DFT results

CdCl2 (R-3m), (0001) surface / r2SCAN+rVV10 / IP: 8.32 eV
Na3NbI2F6 (P-3), (01-12) surface / r2SCAN+rVV10 / IP: 6.61 eV
Zn<sub>3</sub>Cs<sub>2</sub>O<sub>4</sub> (C2/c), (110) surface plane / r2SCAN+rVV10 / IP: 2.79 eV
AcOF (R-3m), (0001) surface / r2SCAN+rVV10 / IP: 5.46 eV
PtAcSb (F-43m), (100) surface plane / DFT (r2SCAN) / IP: 3.59 eV
Cu<sub>2</sub>GeI<sub>4</sub> (P2/m), (001) surface plane / optB86b-vdW / IP: 5.42 eV
Hf<sub>2</sub>N<sub>2</sub>S (P-3m1), (01-11) surface plane / r2SCAN+rVV10 / IP: 5.46 eV
YPS4 (C2/m), (001) surface / r2SCAN+rVV10 / IP: 6.65 eV
Be<sub>2</sub>CaP<sub>2</sub> (P-3m1), (01-11) surface plane / r2SCAN+rVV10 / IP: 3.93 eV
SnCs<sub>2</sub>O<sub>2</sub> (P2<sub>1</sub>/c), (10-2) surface plane / r2SCAN+rVV10 / IP: 3.15 eV
TaO(AsO4) (P212121), (010) surface / DFT (r2SCAN) / IP: 8.40 eV
ThNBr (P4/nmm), (001) surface plane / r2SCAN+D4 / IP: 6.18 eV
Ag<sub>3</sub>LaO<sub>6</sub> (C2/m), (001) surface plane / r2SCAN+rVV10 / IP: 6.05 eV
Nb<sub>2</sub>CuLiS<sub>4</sub> (R-3m), (0001) surface plane / DFT (r2SCAN) / IP: 2.33 eV
anti-CdCl2-type Cs<sub>2</sub>O, (0001) surface plane / r2SCAN+rVV10 / IP: 1.76 eV
WAlO<sub>4</sub> (C2/m), (20-1) surface plane / DFT (r2SCAN) / IP: 5.73 eV
PdLa<sub>2</sub>BaO<sub>5</sub> (P4/mbm), (101) surface plane / DFT (r2SCAN) / IP: 3.84 eV
TaYON<sub>2</sub> (Cc), (010) surface plane / DFT (r2SCAN) / IP: 5.19 eV
Al<sub>3</sub>ScC<sub>3</sub> (P6<sub>3</sub>/mmc), (10-12) surface plane / DFT (r2SCAN) / IP: 4.46 eV
layered NbLiO<sub>2</sub>, (0001) surface plane / DFT (r2SCAN) / IP: 1.29 eV
Sc<sub>6</sub>LiK<sub>5</sub>Cl<sub>12</sub>F<sub>12</sub> (P2<sub>1</sub>), (001) surface plane / DFT (r2SCAN) / IP: 6.27 eV
α-ZrNCl (Pmmn), (001) surface plane / vdW-DF-cx / IP: 6.54 eV
BaAuBi (F-43m), (110) surface / DFT (r2SCAN) / IP: 3.44 eV
PbO2 (P-3m1), (0001) surface / optB86b-vdW / IP: 8.08 eV